First-principles data

Q: What does DFT (r2SCAN) give for BaGa12O19 (space group P63mc)?
A: The clamped-ion dielectric permittivity ε(∞) is 3.94, the lattice contribution to the permittivity ε$_{latt}$ is 9.39, the n is 1.98, the optical anisotropy Δn is 0.022, the optical reflectivity at photon energies below E$_{g}$ is 0.109 and the electronic part of the polarisability (α$_{el}$) is 39.7 Å³ per formula unit.

Task: estimate the r²SCAN+U and HSE06 result for NaCr$_{3}$O$_{8}$ (space group C2/m, no. 12).
Answer: clamped-ion dielectric permittivity ε(∞) 3.90, lattice contribution to the permittivity ε$_{latt}$ 3.64, n 1.97, optical anisotropy Δn 0.251, optical reflectivity at photon energies below E$_{g}$ 0.107 and electronic part of the polarisability (α$_{el}$) 18.4 Å³ per formula unit

Task: estimate the r²SCAN+U and HSE06 result for fresnoite-type Ba$_{2}$VSi$_{2}$O$_{8}$.
Answer: clamped-ion dielectric permittivity ε(∞) 3.03, lattice contribution to the permittivity ε$_{latt}$ 7.57, n 1.74, optical anisotropy Δn 0.014, optical reflectivity at photon energies below E$_{g}$ 0.073 and electronic part of the polarisability (α$_{el}$) 18.2 Å³ per formula unit

Q: What does hybrid DFT (HSE06) give for Sr$_{2}$TaMoO$_{6}$ (space group I4/m, no. 87)?
A: The clamped-ion dielectric permittivity ε(∞) is 5.06, the n is 2.25, the optical anisotropy Δn is 0.088, the optical reflectivity at photon energies below E$_{g}$ is 0.148 and the electronic part of the polarisability (α$_{el}$) is 18.0 Å³ per formula unit.

Q: What does hybrid DFT (HSE06) give for triclinic Cu$_{4}$O(AsO$_{4}$)$_{2}$?
A: The clamped-ion dielectric permittivity ε(∞) is 3.65, the n is 1.91, the optical anisotropy Δn is 0.131, the optical reflectivity at photon energies below E$_{g}$ is 0.098 and the electronic part of the polarisability (α$_{el}$) is 20.3 Å³ per formula unit.

Task: estimate the hybrid DFT (HSE06) result for BaSiP$_{2}$ (space group I$\bar{4}$2d, no. 122).
Answer: clamped-ion dielectric permittivity ε(∞) 8.60, n 2.93, optical anisotropy Δn 0.275, optical reflectivity at photon energies below E$_{g}$ 0.242 and electronic part of the polarisability (α$_{el}$) 16.7 Å³ per formula unit

Q: What does hybrid DFT (HSE06) give for Er$_{2}$O$_{2}$Se (space group P$\bar{3}$m1, no. 164)?
A: The clamped-ion dielectric permittivity ε(∞) is 4.92, the n is 2.22, the optical anisotropy Δn is 0.010, the optical reflectivity at photon energies below E$_{g}$ is 0.143 and the electronic part of the polarisability (α$_{el}$) is 11.2 Å³ per formula unit.

Task: estimate the DFT (r2SCAN) result for K$_{2}$Ca$_{4}$USi$_{4}$O$_{16}$ (space group P$\bar{1}$, no. 2).
Answer: clamped-ion dielectric permittivity ε(∞) 2.85, lattice contribution to the permittivity ε$_{latt}$ 5.93, n 1.69, optical anisotropy Δn 0.057, optical reflectivity at photon energies below E$_{g}$ 0.066 and electronic part of the polarisability (α$_{el}$) 35.7 Å³ per formula unit

Task: estimate the DFT (r2SCAN) result for Sr$_{3}$GeO$_{5}$ (space group P4/ncc, no. 130).
Answer: clamped-ion dielectric permittivity ε(∞) 3.31, lattice contribution to the permittivity ε$_{latt}$ 9.68, n 1.82, optical anisotropy Δn 0.021, optical reflectivity at photon energies below E$_{g}$ 0.084 and electronic part of the polarisability (α$_{el}$) 14.4 Å³ per formula unit

Q: What does hybrid DFT (HSE06) give for C$_{6}$H$_{16}$Cl$_{2}$N$_{2}$O$_{3}$ (space group P2$_{1}$, no. 4)?
A: The clamped-ion dielectric permittivity ε(∞) is 2.56, the n is 1.60, the optical anisotropy Δn is 0.053, the optical reflectivity at photon energies below E$_{g}$ is 0.053 and the electronic part of the polarisability (α$_{el}$) is 20.1 Å³ per formula unit.

Q: What does hybrid DFT (HSE06) give for La$_{2}$AlN$_{3}$ (space group C2/c, no. 15)?
A: The clamped-ion dielectric permittivity ε(∞) is 6.75, the n is 2.60, the optical anisotropy Δn is 0.091, the optical reflectivity at photon energies below E$_{g}$ is 0.197 and the electronic part of the polarisability (α$_{el}$) is 14.4 Å³ per formula unit.

Q: What does hybrid DFT (HSE06) give for PtScF$_{6}$ (space group P$\bar{1}$, no. 2)?
A: The clamped-ion dielectric permittivity ε(∞) is 2.64, the n is 1.62, the optical anisotropy Δn is 0.089, the optical reflectivity at photon energies below E$_{g}$ is 0.057 and the electronic part of the polarisability (α$_{el}$) is 9.34 Å³ per formula unit.